Calculated properties

compound	system	theory	remark	result
isolated neutral Li–I diatomic system	lowest state found, a positive value means I is the positive end of the dipole	scalar-relativistic r2SCAN	-	dipole moment (0.1 Å apart) 0.06 D; dipole moment (0.125 Å apart) 2.03 D; dipole moment (0.15 Å apart) 2.38 D; dipole moment (0.2 Å apart) -0.59 D; dipole moment (0.25 Å apart) -0.43 D; dipole moment (0.3 Å apart) -0.54 D
gaseous GaH3(NHMe2)	name: (dimethylamine)trihydridogallium	ωB97M-V without VV10//ωB97X-D3(BJ)	-	dipole moment 4.91 D
isolated neutral H–Ni diatomic system	lowest state found, a positive value means Ni is the positive end of the dipole	scalar-relativistic r2SCAN	-	dipole moment (0.25 Å apart) 0.68 D; dipole moment (0.3 Å apart) 0.76 D; dipole moment (0.35 Å apart) 0.83 D; dipole moment (0.4 Å apart) 0.91 D; dipole moment (0.45 Å apart) 0.99 D; dipole moment (0.5 Å apart) 1.06 D
gaseous YMe3	name: trimethylyttrium	ωB97M-V without VV10//ωB97X-D3(BJ)	-	dipole moment 3.32 D
gaseous Ru(SiH3)(dmpd)	dmpd: 2,4-dimethylpentadienyl	ωB97X-D3(BJ)	-	dipole moment 5.06 D
gaseous BMe(OMe)2	-	PBE0-D3(BJ)	-	dipole moment 1.39 D; HOMO energy -8.13 eV; calculated HOMO-LUMO gap 7.94 eV; zero-point energy 333.3 kJ/mol; standard entropy at 298 K 369 J/(mol K); harmonic wavenumber of the strongest infrared band 1376 cm-1
gaseous AlH2(acac)	acac: acetylacetonate	ωB97X-D3(BJ)	-	dipole moment 5.37 D
gaseous RuCl2(CO)2	-	ωB97X-D3(BJ)	-	dipole moment 1.13 D
gaseous Zr(CH3)Cl3	-	ωB97X-D3(BJ)	-	dipole moment 1.37 D
gaseous Mo(CO)2(NH3)	name: amminedicarbonylmolybdenum	ωB97M-V without VV10//ωB97X-D3(BJ)	a ground state's spin is unsure	dipole moment 8.35 D
gaseous NbMe4	name: tetramethylniobium	ωB97M-V without VV10//ωB97X-D3(BJ)	-	dipole moment 0.00 D
gaseous GaC9H21S3, the monomer of Ga2(C3H7S)6 (C3H7S has SMILES CC(C)[S-])	from the crystal with space group P-1, 1 formula unit per primitive cell, hypothetical packing copied from the Al analogue, an ordered model of a disordered crystal	rev-vdW-DF2	-	dipole moment 0.02 D